First-principles data

Crystal	Case	Method	Remark	Heat of reaction at 298 K (ΔH) [eV]
reaction Co(tmeda)Cl2(g) + 5/3 Al(CH3)3(g) → CoAl(s) + 2/3 AlCl3(g) + 9/2 C2H4(g) + 2 HCN(g) + 11/2 H2(g)	tmeda: tetramethylethylenediamine	ωB97M-V with measured sublimation enthalpies and rev-vdW-DF2's formation energy of the solid	this method missed its lab check	5.05
reaction Sc(N(CH3)2)3(g) + 1/2 Si2H6(g) → ScSi(s) + 3 CH3NCH2(g) + 3 H2(g)	-	ωB97M-V with measured sublimation enthalpies and rev-vdW-DF2's formation energy of the solid	this method missed its lab check	1.98
reaction Ru(C6H6)(chd)(g) + 12 NH3(g) → Ru(s) + 12 HCN(g) + 19 H2(g)	chd: 1,3-cyclohexadiene	ωB97M-V with measured sublimation enthalpies	this method missed its lab check	20.59
reaction Ni(acac)2(g) + 3 O2(g) → Ni(s) + 10 CO(g) + 7 H2(g)	acac: acetylacetonate	CCSD(T) with measured sublimation enthalpies	-	-3.90
the reaction 2 CoCp(CO)2(g) + 9 AlH3(N(CH3)3)(g) → Co2Al9(s) + 9 N(CH3)3(g) + 2 CH3CHCH2(g) + 2 C2H4(g) + 4 CO(g) + 17/2 H2(g)	-	ωB97M(2) with measured sublimation enthalpies and rev-vdW-DF2's formation energy of the solid	the same calculation in ωB97M-V missed its lab check	2.46
the reaction Ru(EtCp)2(g) + 5/6 [AlH(CH3)2]3(g) → RuAl(s) + 3/2 AlH2(CH3)(g) + 2 cyclo[C(CHCH3)CHCHCHCH](g) + 7/4 C2H4(g) + 5/2 H2(g)	-	ωB97M(2) with measured sublimation enthalpies and rev-vdW-DF2's formation energy of the solid	the same calculation in ωB97M-V missed its lab check	6.09
reaction Co(Me-amd)2(g) + 5/4 SiH4(g) → Co(s) + 5/4 [CH3][N]1[SiH]2[N]([CH3])[C]12[CH3](g) + 3/2 CH2NH(g) + 3/2 CH4(g)	Me-amd: N,N'-dimethylacetamidinate	ωB97M(2) with measured sublimation enthalpies	the same calculation in ωB97M-V missed its lab check	0.04
reaction 5 Ti(CH3)2Cp2(g) + 13 Si2H6(g) → Ti5Si3(s) + 10 cyclo[CH(SiH3)CHCHCHCH](g) + 5 C2H4(g) + 3 H2(g) + 13 SiH4(g)	-	CCSD(T) with measured sublimation enthalpies and rev-vdW-DF2's formation energy of the solid	-	5.20
the reaction MoOCl4(g) + 2 Al(CH3)3(g) → Mo(s) + 2 Al(CH3)Cl2(g) + CO(g) + 3 CH4(g)	-	CCSD(T) with measured sublimation enthalpies	-	-5.62
reaction 2 MoOCl4(g) + 2/3 Si3H8(g) → MoSi2(s) + MoO2Cl2(g) + 3 Cl2(g) + 8/3 H2(g)	-	ωB97M(2) with measured sublimation enthalpies and rev-vdW-DF2's formation energy of the solid	the same calculation in ωB97M-V missed its lab check	3.37
reaction Pt(CH3)3Cp(g) + 8 HCOOH(g) → Pt(s) + 16 CO(g) + 15 H2(g)	-	CCSD(T) with measured sublimation enthalpies	-	10.29
the reaction WO2Cl2(g) + 2 SiCl4(g) + 7 H2(g) → WSi2(s) + 10 HCl(g) + 2 H2O(g)	-	CCSD(T) with measured sublimation enthalpies and rev-vdW-DF2's formation energy of the solid	-	5.17
conversion of one WF6(g) with 3 HCOOH(g) to W(s), releasing 3 CO2(g) and 6 HF(g)	-	ωB97M(2) with measured sublimation enthalpies	the same calculation in ωB97M-V missed its lab check	1.76
reaction Rh(CH2CHCHCH2)Cp(g) + 1/2 CH3OH(g) → Rh(s) + CpH(g) + CH2CHCHCH2(g) + 1/2 HCHO(g)	-	ωB97M-V with measured sublimation enthalpies	this method missed its lab check	0.01
reaction AlH3(N(CH3)3)(g) + 1/2 [NiCl2]2(g) → NiAl(s) + N(CH3)3(g) + 1/2 H2(g) + 2 HCl(g)	-	ωB97M-V with measured sublimation enthalpies and rev-vdW-DF2's formation energy of the solid	this method missed its lab check	-1.71
reaction Co(acac)2(g) + 2 SiHCl3(g) + 3 H2(g) → CoSi2(s) + 2 CH3CCC(CH3)O(g) + 6 HCl(g) + 2 H2O(g)	acac: acetylacetonate	ωB97M(2) with measured sublimation enthalpies and rev-vdW-DF2's formation energy of the solid	the same calculation in ωB97M-V missed its lab check	6.64